DFT results

compound  space group  case  method  remark  result
monoclinic HfO2  P21/c  Sn on Hf's site, charge +1, spin 1/2, about C1 symmetry, nucleus: Hf with 7 O at 2.04 to 2.24 Å, 2.24 Å from the atom with the most spin  HSE06 hybrid DFT  the isotropic part lacks core polarization  Hf-177 isotropic HFCC -14.2 MHz; axial part (A∥ − A$_{iso}$)/2 of the ¹⁷⁷Hf hyperfine tensor -0.71 MHz
α-quartz silicon(IV) oxide  P3$_2$21  N-Zr pair ($\mathrm{N_{O}}$–$\mathrm{Zr_{Si}}$), charge +1, C1 symmetry, atom: the defect's N, with 1 O, 1 Si and 1 Zr as neighbours  RPBE at r2SCAN's lattice  the structure may be metastable in r2SCAN  largest wavenumber from the one-atom partial Hessian (rest of the lattice frozen) 835 cm-1
uncovered (111) face of aluminum  -  Cl atom (in Cl2MoO2; bonded to Mo) of reacted MoO2Cl2 (split into ClMo (on Al), 2 × O (on Al) and Cl (on Al)), adsorbate coverage of 0.91 per nm²  RPBE ΔSCF on r2SCAN+rVV10 geometries  its lab check passed, but had no case like this; other products may be lower  binding energy E$_b$ of the chlorine 2p3/2 level with respect to the Fermi energy after calibration to one experimental line 198.26 eV
aluminium antimonide (AlSb)  F-43m  Sb-site As ($\mathrm{As_{Sb}}$), electrically neutral  PBEsol (partly with r2SCAN force constants) + T-matrix and Boltzmann transport  the same calculation in r2SCAN missed its lab check  critical defect density n$_c$ for a 10% loss of lattice thermal conductivity (LTC) at 300 K 2.7e+19 cm^-3; critical defect density n$_c$ for a 50% loss of lattice thermal conductivity (LTC) at 300 K 5e+20 cm^-3